Simulation summary

crystal, space group, method, remark, bulk modulus [GPa]
Co4Pt5Zn, "P4/mmm, #123", DFT-PBEsol, -, 240
GeMo2Si7V2, "Cm, #8", PET-OMat-S (machine-learned potential), -, 181
MnAuO3, P21/m, DFT-PBEsol, not the ground state, 88
AuPtTi, "I4mm, #107", DFT-PBEsol, -, 202
Al6CoNiPt2, "Pm, #6", PET-OMat-S (machine-learned potential), -, 141
Au3CuIn2Sn6, "P-3m1, #164", DFT-PBEsol, -, 63
Ba2Cd4Ge3Li4Si, "Cm, #8", PET-OMat-S (machine-learned potential), -, 38
Mg14YSc, P4/mmm, PET-MAD-S 1.6 (machine-learned potential), -, 35